| Formula | Symmetry | Theory | Result |
|---|---|---|---|
| C6H6ClN3O2 | Pc | r2SCAN+rVV10 | average volume of carbon atoms by Bader partitioning 7.3 Å3; average volume of hydrogen atoms by Bader partitioning 4.8 Å3; average volume of oxygen atoms by Bader partitioning 15.3 Å3; average volume of nitrogen atoms by Bader partitioning 15.1 Å3; average volume of chlorine atoms by Bader partitioning 29.8 Å3 |
| Ra3Sc2AmO9 | P-3m1, No. 164 | r2SCAN shifted to the HSE06 gap | ordinary index no at 589 nm (E ⊥ c) 2.26; refractive index for 589 nm light polarised parallel to the c-axis 2.31 |
| Sc3Ni4Zn2 | C2/m, No. 12 | DFT (r2SCAN) | shortest Ni–Ni distance 2.37 Å; minimum Ni–Zn interatomic distance 2.41 Å; minimum Sc–Ni interatomic distance 2.56 Å |
| Sc6Ni2Ag | Immm | DFT (r2SCAN) | unscreened Drude plasma energy 1.59 eV; minimum principal-axis bare plasma energy ħω_p,min 1.37 eV; first (lowest) plasmon energy 12.63 eV; −ε′/ε″ (633 nm) 0.11; absorptance averaged over the solar spectrum in the opaque limit 43 %; luminous transmittance of a 10 nm thick film 29 % |
| Tl2Cr2US6 | C2/m, No. 12 | DFT (r2SCAN) | average Tl Bader charge 0.64 e; average Cr Bader charge 1.39 e; average U Bader charge 2.11 e; average S Bader charge -1.03 e |
| hafnium pentatelluride | Cmcm, No. 63 | r2SCAN+rVV10 | reflectance at 450 nm 35 %; reflectance at 550 nm 41 %; reflectance at 633 nm 48 %; reflectance at 650 nm 49 % |
| tungsten(V) chloride | C2/m, No. 12 | r2SCAN+U+rVV10 | saturation magnetisation μ_0M_s 0.076 T |
| Sc2Ti2O7 | C2/m, No. 12 | hybrid DFT (HSE06) | theoretical energy gap 5.4 eV |